First-principles data

| crystal | system | theory | remark | result |
|---|---|---|---|---|
| loss of SiI2 from cyclo[C(CH2CH3)(SiI2)CHCHCHCH](a) to give EtCp(a) + SiI2(a) on NiSi (Ni/Si-terminated (111) surface) | - | harmonic transition-state theory on rev-vdW-DF2 | this method missed its lab check on barriers; the surface itself rearranges; a bond is so stretched that an adsorbate may be little more than its pieces | common logarithm of the rate constant of the back reaction in s⁻¹ per site, at 300 °C and unit coverages 2.1 |
| non-crystalline In–Ga–Zn oxide with [In]:[Ga]:[Zn] = 1:1:2 | Zn atom (neighbours O at 1.94, 1.95 and 1.99 Å; nearest metal Zn at 2.85 Å; 1.87 Å from the defect) at an O vacancy (charge +1; the missing O was bonded to 1 In, 1 Ga and 2 Zn; nearest metals Zn at 1.9 Å, Zn at 1.9 Å, In at 2.2 Å, Ga at 2.9 Å and Ga at 3.6 Å) | r2SCAN meta-GGA | a learned potential made the glass; it may ionize in a larger cell; this form is never the stable one in HSE06 | l = 0 component of the spin population in the atom's PAW augmentation sphere 0.039 electrons; p component of the local spin magnetization in the PAW sphere 0.040 electrons; d spin density integrated over the atom's PAW sphere 0.007 electrons |
| wurtzite GaN with Ca on 4.17% of the cation sites and Zr on 4.17% of the cation sites | stress-free, one quasi-random Ga44Ca2Zr2N48 cell, single domain | DFT-LDA | the same calculation in r2SCAN+rVV10 missed its lab check | piezo coefficient d33 4.4 pm/V; piezo coefficient d31 -2.1 pm/V; piezo coefficient d15 -3.8 pm/V; thin-film piezoelectric coefficient d33,f along c, substrate-clamped 3.09 pm/V |
| amorphous InGaZnO4 of low density (5.53 g/cm³) | Ga atom (bonded to 5 O; 2.92 Å from the defect) at an O vacancy holding one H (charge +1; as H on metal; the missing O was bonded to 1 In and 2 Zn; nearest metals Zn at 1.5 Å, Zn at 1.6 Å, In at 2.5 Å, Ga at 2.9 Å and Zn at 3.4 Å) | HSE06 on r2SCAN geometries | such values missed their lab check; a learned potential made the glass | C_Q(⁷¹Ga) 27.0 MHz |
| non-crystalline In–Ga–Zn oxide with [In]:[Ga]:[Zn] = 1:3:6 | H atom (of a hydroxyl; nearest O at 1.013 and 1.61 Å; its O has Ga at 2.01 Å (which has 4 O), Zn at 2.07 Å (4 O), In at 2.27 Å (5 O)) at interstitial H (charge +1; as a hydroxyl; nearest metals Ga at 2.4 Å, In at 2.6 Å, In at 2.6 Å, Zn at 2.7 Å and Zn at 2.9 Å) | HSE06 on r2SCAN geometries | such values missed their lab check, which had only other elements; a learned potential made the glass | C_Q (e²qQ/h) of ²H 0.163 MHz; EFG tensor asymmetry 0.02 |
| hcp Ca | r2SCAN structure | r2SCAN meta-GGA | - | (ρ₀λ)_a, constant mean free path 17.9 ×10⁻¹⁶ Ω m²; (ρ₀λ)_c, constant mean free path 14.1 ×10⁻¹⁶ Ω m²; ρλ (constant λ, from direction-averaged σ) 16.4 ×10⁻¹⁶ Ω m² |
| slab of Si(110) whose top-layer atoms are each capped with one H | etch step (*Si)(*SiH)2Si(OH) + H2O(g) + NH3(g) → (*Si)(*SiH)Si(OH)2 + *SiH2 + NH3(g) (H2O breaking the Si-Si chain bond, with NH3 as the proton's relay), 1.25 nm² cell | r2SCAN+rVV10 | this method missed its lab check on barriers | E_a (from the adsorbed state) 2.21 eV; transition-state energy relative to the separated reactants 1.25 eV; transition-state energy relative to the adsorbed products 1.59 eV |
| reactant complex of the gas-phase reaction HfCpCl3 + cyclo[OSiH2OSiH2] → Hf(OSiH2OSiH2(cyclo[CHCHCHCHCH]))Cl3 | singlet; second reactant: a molecular model of a siloxane ring of two Si; surface modeled: silica | ωB97X-D3(BJ) | - | r_Hf–C (bond cleaved in the reaction) 2.47 Å; MBO of the Hf–C bond that breaks in the reaction 1.90; r_Si–O (bond cleaved in the reaction) 1.71 Å; MBO of the Si–O bond that breaks in the reaction 0.83; hafnium–oxygen distance for the bond that the reaction forms 2.18 Å; Mayer bond order for the hafnium–oxygen bond established in the course of the reaction 0.40 |
| reaction of ZnCl2 with SiH2Cl2 to form Zn(SiHCl2)Cl and HCl in the gas phase | - | ωB97X-D3(BJ) | - | ΔS of reaction at 1 bar and 298 K 5.5 J/(mol K); zero-point energy correction to the reaction enthalpy -5.5 kJ mol⁻¹ |
| CO on aminated m-HfO2(001) (3.8 bridging NH2 and 3.8 bridging OH per nm²) | coverage 0.95 per nm², intact | r2SCAN+rVV10 | the surface is metastable, as it has a lower form | net atoms-in-molecules (Bader) charge on the adsorbate -0.04 e; adsorption-induced vacuum level shift -0.09 eV |
| pristine Mo(110) | F atom (bonded to C; F-C 1.38 Å; one of 3 alike) of intact adsorbed hexafluoroacetylacetone (enol), coverage 0.89 per nm² | RPBE ΔSCF on r2SCAN+rVV10 geometries | not checked against measurements | core-level F 1s binding-energy shift (relative to F bonded to C in gaseous Hhfac, 1.34 Å from its heavy neighbour, after adding the adsorbate-free surface's work function) -2.42 eV |
| loss of one H atom from adsorbed CH3NC(CH3)NCH2 to the Co(0001) surface, leaving CH3NC(CH3)NCH* and H* | - | harmonic transition-state theory on RPBE//rev-vdW-DF2 | - | log₁₀ of the forward rate constant k_f (s⁻¹) at 200 °C 9.8; log₁₀ of the forward rate constant k_f (s⁻¹) at 300 °C 10.4; log₁₀ of the forward rate constant k_f (s⁻¹) at 400 °C 10.8; common logarithm of the rate constant of the back reaction in s⁻¹ per site, at 300 °C and unit coverages 8.3; reactive sticking coefficient at 300 °C (log10) -1.0 |
| Ru(0001), with a quarter layer of O in hcp hollows (2×2) | Si atom (in C4H12N2Si; bonded to 2 N, and to O and Ru of the surface) of reacted SiH2(NMe2)2 (split into C4H12N2Si (on O and Ru) and 2 × H (on Ru)), coverage 0.99 per nm² | RPBE ΔSCF on r2SCAN+rVV10 geometries | its lab check passed, but had no case like this; other products may be lower | silicon 2p3/2 electron binding energy below the Fermi level after calibration against a single experimental peak 100.45 eV |
| gas-phase dissociative ionization e⁻ + HfEt(NMe2) → HfEt + NMe2⁺ + 2 e⁻ | - | CCSD(T)//ωB97X-D3(BJ) | not checked against measurements; the spin-orbit correction may lower a closed shell slightly too much; a ground state's spin is unsure; the ion is taken intact, though it has a lower isomer | thermochemical threshold at 0 K 13.07 eV |
| gaseous Co(acac) | name: (acetylacetonato)cobalt | r2SCAN-D4//ωB97X-D3(BJ) | not checked against measurements; not a one-electron transition, so may not be a spectrum's first strong band | vertical detachment energy of the anion 0.99 eV |
| InAs | Sb-for-As substitution (SbAs), neutral | HSE06 hybrid DFT | - | Sb–In interatomic distance (4 closest In neighbours) 2.77 Å; harmonic antimony–indium stretch constant for the 4 closest indium atoms 5.7 eV/Å² |
| AlH(N(CH3)3)* decomposition to AlH* and N(CH3)3* on the aluminum-terminated (110) surface of Al3Ti | - | RPBE//rev-vdW-DF2 | - | forward barrier E_a,fwd, referenced to the adsorbed reactant 0.37 eV |
| (111) surface of TiN with a full oxygen overlayer where the next nitrogen layer would lie and hydrogen on every third oxygen atom | O atom (bonded to C, and to Ti of the surface) of intact adsorbed benzaldehyde, coverage 1.08 per nm² | RPBE ΔSCF on r2SCAN+rVV10 geometries | not checked against measurements; an idealized termination; a bond of the surface opens | core-level O 1s binding-energy shift (relative to O bonded to C in gaseous benzaldehyde, after adding the adsorbate-free surface's work function) -2.89 eV |
| gaseous MgH(NHMe)⁺ | doublet, cation of: hydrido(methylamido)magnesium | ωB97X-D3(BJ) | - | Hirshfeld atomic charge of Mg 0.80 e; Hirshfeld partial charge on the terminal hydrogen bound to the central magnesium -0.18 e; Hirshfeld charge on the methylamido ligand 0.38 e; spin population (Hirshfeld) of the magnesium atom 0.04; net Hirshfeld spin population at the lone H ligand of the central Mg 0.00; Hirshfeld spin population on the methylamido ligand 0.97 |
| polar orthorhombic (Pca21) Hf0.5Zr0.5O2 with Al on 18.8% of the cation sites and compensating vacancies on 4.69% of the O sites | stress-free, one quasi-random Hf13Zr13Al6O61 cell, single domain, axis 1 the long one and 3 along the polarization as counted from fluorite | r2SCAN+rVV10 | not checked against measurements | elastic constant C44 80 GPa; elastic constant C55 70 GPa; elastic constant C66 91 GPa |
| V_O–2H complex near the interface of a-Al2O3 on a-InGaZn4O7 | 6.4 Å into the amorphous InGaZn4O7 from interface 1 | HSE06 hybrid DFT | one site in one model; one charge is only metastable; the glass itself may hold the carrier; the passivant doesn't stay bonded at the defect; includes a wider rearrangement of the stack; this method missed its lab check | thermodynamic charge-state transition energy (+4/+3) measured from the valence band top of amorphous InGaZn4O7 2.72 eV |
| gaseous Cu(OAc)⁺ | doublet, cation of: (acetato)copper | ωB97X-D3(BJ) | - | ZPE correction 1.383 eV; lowest harmonic vibrational frequency 20 1/cm; ω_max (harmonic) 3200 1/cm |
| one molybdenum atom on an unsupported 1T-PtS2 monolayer with two sulfur vacancies, one on each side, at the closest possible distance | - | RPBE on r2SCAN+rVV10 geometries | the same calculation in r2SCAN+rVV10 missed its lab check; includes a lasting relaxation of the sheet; the empty opening is metastable | energy at the penetration transition state, referenced to the free atom -2.60 eV; E_TS for penetration vs. adatom on the pristine sheet -0.80 eV |
| InAs (F-43m) with Ge on 6.25% of the As sites (1.1×10²¹ cm⁻³) | periodic array of neutral dopants, at the undoped r2SCAN+rVV10 lattice, no spin-orbit coupling | HSE06 on r2SCAN geometries | not checked against measurements | energy difference between the valence band edge and the Fermi level (E_v − E_F) 0.263 eV; conduction band edge energy measured from the Fermi level 0.582 eV |